| Formula | Space group | Method | Result |
|---|---|---|---|
| triclinic LaBiTa2O8 | P1, no. 1 | r2SCAN, static, by perturbation theory | powder d_eff in the static limit 4.45 pm/V; largest zero-frequency second-harmonic coefficient d for co-polarized fields 7.60 pm/V |
| Ba2TiO4 | Fmm2 | r2SCAN, static, by perturbation theory | powder d_eff in the static limit 3.77 pm/V; maximum static nonlinear optical coefficient d over all directions for parallel polarisations 6.37 pm/V |
| rhombohedral Hg2SiF6 | R3m, no. 160 | r2SCAN, static, by perturbation theory | powder d_eff in the static limit 4.99 pm/V; maximum static nonlinear optical coefficient d over all directions for parallel polarisations 11.87 pm/V |
| RbZnVO4 | P31c | r2SCAN, static, by perturbation theory | powder d_eff in the static limit 3.92 pm/V; maximum static nonlinear optical coefficient d over all directions for parallel polarisations 6.02 pm/V |
| rhombohedral LiAlSnF6 | R3m, no. 160 | r2SCAN, static, by perturbation theory | powder d_eff in the static limit 0.52 pm/V; maximum static nonlinear optical coefficient d over all directions for parallel polarisations 0.79 pm/V |
| orthorhombic vanadium dioxyfluoride | Pna21, no. 33 | r2SCAN, static, by perturbation theory | powder d_eff in the static limit 15.10 pm/V; maximum static nonlinear optical coefficient d over all directions for parallel polarisations 21.49 pm/V |
| orthorhombic Na6TiSi2O9 | Cmc21, no. 36 | r2SCAN, static, by perturbation theory | powder d_eff in the static limit 0.71 pm/V; maximum static nonlinear optical coefficient d over all directions for parallel polarisations 1.73 pm/V |
| rhombohedral KCdAs3O6 | R3, no. 146 | r2SCAN, static, by perturbation theory | powder d_eff in the static limit 3.60 pm/V; maximum static nonlinear optical coefficient d over all directions for parallel polarisations 5.34 pm/V |
| Na5Sr4Nb7O24 | R3 | r2SCAN, static, by perturbation theory | powder d_eff in the static limit 7.03 pm/V; maximum static nonlinear optical coefficient d over all directions for parallel polarisations 9.06 pm/V |
| orthorhombic SrZnSnS4 | Ama2, no. 40 | r2SCAN, static, by perturbation theory | powder d_eff in the static limit 10.13 pm/V; maximum static nonlinear optical coefficient d over all directions for parallel polarisations 15.33 pm/V |
| orthorhombic Zn2PBr | Pna21, no. 33 | r2SCAN, static, by perturbation theory | powder d_eff in the static limit 13.97 pm/V; maximum static nonlinear optical coefficient d over all directions for parallel polarisations 27.19 pm/V |
| orthorhombic KNbO2(OH)2 | Ama2, no. 40 | r2SCAN, static, by perturbation theory | powder d_eff in the static limit 5.89 pm/V; maximum static nonlinear optical coefficient d over all directions for parallel polarisations 12.70 pm/V |
| RbSeCN | Cm | r2SCAN, static, by perturbation theory | powder d_eff in the static limit 2.63 pm/V; maximum static nonlinear optical coefficient d over all directions for parallel polarisations 5.62 pm/V |
| triclinic LiSb3O4Br2 | P1, no. 1 | r2SCAN, static, by perturbation theory | powder d_eff in the static limit 7.83 pm/V; maximum static nonlinear optical coefficient d over all directions for parallel polarisations 14.62 pm/V |
| rhombohedral sodium bismuth titanate | R3, no. 146 | r2SCAN, static, by perturbation theory | powder d_eff in the static limit 17.95 pm/V; maximum static nonlinear optical coefficient d over all directions for parallel polarisations 28.34 pm/V |
| triclinic Ta2H7SiAs3O18 | P1, no. 1 | r2SCAN, static, by perturbation theory | powder d_eff in the static limit 2.94 pm/V; maximum static nonlinear optical coefficient d over all directions for parallel polarisations 5.88 pm/V |